FeB-type NiY by r²SCAN → unscreened Drude plasma energy 3.55 eV, lowest of the three principal unscreened plasma energies 2.72 eV, energy of the lowest-lying plasmon 8.36 eV, −Re(ε)/Im(ε) at a wavelength of 633 nm 0.19, percentage of solar radiation absorbed by an opaque slab 39 %, light transmittance τ_v of a 10 nm layer 23 %
La2CoCuN in P4/mmm by r²SCAN → unscreened Drude plasma energy 3.34 eV, energy of the lowest-lying plasmon 10.47 eV, percentage of solar radiation absorbed by an opaque slab 46 %, light transmittance τ_v of a 10 nm layer 31 %, average interband ε₂ between 800 and 2500 nm 26
CuGaNi2 in Pmmn by r²SCAN → unscreened Drude plasma energy 5.95 eV, lowest of the three principal unscreened plasma energies 5.07 eV, energy of the lowest-lying plasmon 14.61 eV, −Re(ε)/Im(ε) at a wavelength of 633 nm 0.40, percentage of solar radiation absorbed by an opaque slab 37 %, light transmittance τ_v of a 10 nm layer 32 %
cubic Laves phase Ru2Th by r²SCAN → unscreened Drude plasma energy 2.56 eV, energy of the lowest-lying plasmon 11.04 eV, −Re(ε)/Im(ε) at a wavelength of 633 nm 0.07, percentage of solar radiation absorbed by an opaque slab 33 %, light transmittance τ_v of a 10 nm layer 16 %, average interband ε₂ between 800 and 2500 nm 86
Bi2InPd7Te2 in I4/mmm by r²SCAN → unscreened Drude plasma energy 4.61 eV, lowest of the three principal unscreened plasma energies 2.57 eV, energy of the lowest-lying plasmon 12.96 eV, −Re(ε)/Im(ε) at a wavelength of 633 nm 0.75, percentage of solar radiation absorbed by an opaque slab 32 %, light transmittance τ_v of a 10 nm layer 29 %
In6SnSr in Cmmm by r²SCAN → unscreened Drude plasma energy 6.22 eV, lowest of the three principal unscreened plasma energies 5.95 eV, energy of the lowest-lying plasmon 11.16 eV, −Re(ε)/Im(ε) at a wavelength of 633 nm 1.6, percentage of solar radiation absorbed by an opaque slab 16 %, light transmittance τ_v of a 10 nm layer 18 %
MgSe6Y5 in C2/m by r²SCAN → unscreened Drude plasma energy 3.41 eV, lowest of the three principal unscreened plasma energies 2.92 eV, energy of the lowest-lying plasmon 2.54 eV, width of the transparent window on the high-energy side of the plasmon 0.00 eV, −Re(ε)/Im(ε) at a wavelength of 633 nm 1.7, percentage of solar radiation absorbed by an opaque slab 39 %
CuPd2Se2 in Ibam by r²SCAN → unscreened Drude plasma energy 3.35 eV, lowest of the three principal unscreened plasma energies 2.49 eV, energy of the lowest-lying plasmon 17.34 eV, −Re(ε)/Im(ε) at a wavelength of 633 nm 0.32, percentage of solar radiation absorbed by an opaque slab 42 %, light transmittance τ_v of a 10 nm layer 39 %
MgAg2ZnIn in P3m1 by r²SCAN → unscreened Drude plasma energy 6.76 eV, lowest of the three principal unscreened plasma energies 6.70 eV, energy of the lowest-lying plasmon 9.39 eV, percentage of solar radiation absorbed by an opaque slab 34 %, light transmittance τ_v of a 10 nm layer 14 %, spectral width of the hyperbolic regime 0.00 eV
GaIn2Ir2NiTi3 in Amm2 by r²SCAN → unscreened Drude plasma energy 1.49 eV, lowest of the three principal unscreened plasma energies 1.00 eV, energy of the lowest-lying plasmon 13.64 eV, percentage of solar radiation absorbed by an opaque slab 43 %, light transmittance τ_v of a 10 nm layer 17 %, spectral width of the hyperbolic regime 0.00 eV
In3SnSr2Zn4 in P-4m2 by r²SCAN → unscreened Drude plasma energy 5.28 eV, lowest of the three principal unscreened plasma energies 4.09 eV, energy of the lowest-lying plasmon 11.33 eV, −Re(ε)/Im(ε) at a wavelength of 633 nm 0.21, percentage of solar radiation absorbed by an opaque slab 37 %, light transmittance τ_v of a 10 nm layer 24 %
CuInNiPt in F-43m by r²SCAN → unscreened Drude plasma energy 6.95 eV, energy of the lowest-lying plasmon 13.12 eV, −Re(ε)/Im(ε) at a wavelength of 633 nm 0.35, percentage of solar radiation absorbed by an opaque slab 34 %, light transmittance τ_v of a 10 nm layer 29 %, average interband ε₂ between 800 and 2500 nm 14
AgMnSe2 in P-3m1 by r²SCAN → unscreened Drude plasma energy 2.86 eV, lowest of the three principal unscreened plasma energies 2.47 eV, energy of the lowest-lying plasmon 17.25 eV, percentage of solar radiation absorbed by an opaque slab 58 %, light transmittance τ_v of a 10 nm layer 60 %, spectral width of the hyperbolic regime 0.00 eV
Rh2ScSr in P4/mmm by r²SCAN → unscreened Drude plasma energy 5.34 eV, lowest of the three principal unscreened plasma energies 4.41 eV, energy of the lowest-lying plasmon 10.46 eV, −Re(ε)/Im(ε) at a wavelength of 633 nm 0.33, percentage of solar radiation absorbed by an opaque slab 40 %, light transmittance τ_v of a 10 nm layer 40 %
Al2CuLa in Cmcm by r²SCAN → unscreened Drude plasma energy 4.34 eV, lowest of the three principal unscreened plasma energies 3.05 eV, energy of the lowest-lying plasmon 12.88 eV, −Re(ε)/Im(ε) at a wavelength of 633 nm 0.01, percentage of solar radiation absorbed by an opaque slab 43 %, light transmittance τ_v of a 10 nm layer 28 %
AsGaLaRh2 in P4/nmm by r²SCAN → unscreened Drude plasma energy 3.91 eV, lowest of the three principal unscreened plasma energies 3.49 eV, energy of the lowest-lying plasmon 14.05 eV, percentage of solar radiation absorbed by an opaque slab 45 %, light transmittance τ_v of a 10 nm layer 32 %, spectral width of the hyperbolic regime 0.00 eV
GeNi in P4/nmm by r²SCAN → unscreened Drude plasma energy 5.40 eV, lowest of the three principal unscreened plasma energies 5.27 eV, energy of the lowest-lying plasmon 18.55 eV, −Re(ε)/Im(ε) at a wavelength of 633 nm 0.15, percentage of solar radiation absorbed by an opaque slab 42 %, light transmittance τ_v of a 10 nm layer 22 %
YB2C2 in P4/mbm by r²SCAN → unscreened Drude plasma energy 5.22 eV, energy of the lowest-lying plasmon 1.66 eV, width of the transparent window on the high-energy side of the plasmon 0.00 eV, −Re(ε)/Im(ε) at a wavelength of 633 nm 0.03, percentage of solar radiation absorbed by an opaque slab 48 %, light transmittance τ_v of a 10 nm layer 65 %
La2Rh2Sb in P4/mbm by r²SCAN → unscreened Drude plasma energy 3.58 eV, lowest of the three principal unscreened plasma energies 2.94 eV, energy of the lowest-lying plasmon 11.12 eV, percentage of solar radiation absorbed by an opaque slab 45 %, light transmittance τ_v of a 10 nm layer 24 %, spectral width of the hyperbolic regime 0.00 eV
Sc2Zn5In in Cmcm by r²SCAN → unscreened Drude plasma energy 3.61 eV, lowest of the three principal unscreened plasma energies 2.85 eV, energy of the lowest-lying plasmon 12.92 eV, −Re(ε)/Im(ε) at a wavelength of 633 nm 0.45, percentage of solar radiation absorbed by an opaque slab 40 %, light transmittance τ_v of a 10 nm layer 34 %
As3AuLa2Pd4 in P-4m2 by r²SCAN → unscreened Drude plasma energy 3.57 eV, lowest of the three principal unscreened plasma energies 2.21 eV, energy of the lowest-lying plasmon 12.73 eV, percentage of solar radiation absorbed by an opaque slab 48 %, light transmittance τ_v of a 10 nm layer 32 %, spectral width of the hyperbolic regime 0.00 eV
B6Mn5 in Cmmm by r²SCAN → unscreened Drude plasma energy 3.50 eV, lowest of the three principal unscreened plasma energies 2.74 eV, percentage of solar radiation absorbed by an opaque slab 44 %, light transmittance τ_v of a 10 nm layer 24 %, spectral width of the hyperbolic regime 0.00 eV, average interband ε₂ between 800 and 2500 nm 36
CsNa2Si17 in Fd-3m by r²SCAN → unscreened Drude plasma energy 2.11 eV, energy of the lowest-lying plasmon 15.21 eV, percentage of solar radiation absorbed by an opaque slab 62 %, light transmittance τ_v of a 10 nm layer 64 %, average interband ε₂ between 800 and 2500 nm 14
SrCaMg in P4/nmm by r²SCAN → unscreened Drude plasma energy 3.57 eV, lowest of the three principal unscreened plasma energies 2.69 eV, energy of the lowest-lying plasmon 8.66 eV, −Re(ε)/Im(ε) at a wavelength of 633 nm 2.3, percentage of solar radiation absorbed by an opaque slab 23 %, light transmittance τ_v of a 10 nm layer 63 %
Al11CoLa in C2/m by r²SCAN → unscreened Drude plasma energy 5.32 eV, lowest of the three principal unscreened plasma energies 4.26 eV, energy of the lowest-lying plasmon 15.14 eV, −Re(ε)/Im(ε) at a wavelength of 633 nm 0.61, percentage of solar radiation absorbed by an opaque slab 25 %, light transmittance τ_v of a 10 nm layer 13 %
B4Mn2Ta in Immm by r²SCAN → unscreened Drude plasma energy 3.97 eV, lowest of the three principal unscreened plasma energies 3.75 eV, percentage of solar radiation absorbed by an opaque slab 44 %, light transmittance τ_v of a 10 nm layer 21 %, average interband ε₂ between 800 and 2500 nm 33
La2RuZn16 in R3m by r²SCAN → unscreened Drude plasma energy 2.76 eV, energy of the lowest-lying plasmon 12.82 eV, −Re(ε)/Im(ε) at a wavelength of 633 nm 0.35, percentage of solar radiation absorbed by an opaque slab 34 %, light transmittance τ_v of a 10 nm layer 19 %, spectral width of the hyperbolic regime 0.00 eV
NiPt2Zn8 in Immm by r²SCAN → unscreened Drude plasma energy 5.85 eV, lowest of the three principal unscreened plasma energies 4.64 eV, energy of the lowest-lying plasmon 13.73 eV, −Re(ε)/Im(ε) at a wavelength of 633 nm 0.57, percentage of solar radiation absorbed by an opaque slab 32 %, light transmittance τ_v of a 10 nm layer 25 %
BRh6Y2 in Fm-3m by r²SCAN → unscreened Drude plasma energy 5.34 eV, energy of the lowest-lying plasmon 11.81 eV, percentage of solar radiation absorbed by an opaque slab 39 %, light transmittance τ_v of a 10 nm layer 26 %, average interband ε₂ between 800 and 2500 nm 39
Ga2RuSc6 in P-62m by r²SCAN → unscreened Drude plasma energy 2.31 eV, lowest of the three principal unscreened plasma energies 1.34 eV, energy of the lowest-lying plasmon 13.69 eV, −Re(ε)/Im(ε) at a wavelength of 633 nm 0.09, percentage of solar radiation absorbed by an opaque slab 45 %, light transmittance τ_v of a 10 nm layer 37 %
Hf2MnPt in P4/mmm by r²SCAN → unscreened Drude plasma energy 5.46 eV, lowest of the three principal unscreened plasma energies 5.02 eV, energy of the lowest-lying plasmon 14.02 eV, −Re(ε)/Im(ε) at a wavelength of 633 nm 0.27, percentage of solar radiation absorbed by an opaque slab 38 %, light transmittance τ_v of a 10 nm layer 33 %
FeV3 in P4/mmm by r²SCAN → unscreened Drude plasma energy 5.52 eV, lowest of the three principal unscreened plasma energies 5.01 eV, energy of the lowest-lying plasmon 10.99 eV, −Re(ε)/Im(ε) at a wavelength of 633 nm 0.05, percentage of solar radiation absorbed by an opaque slab 38 %, light transmittance τ_v of a 10 nm layer 19 %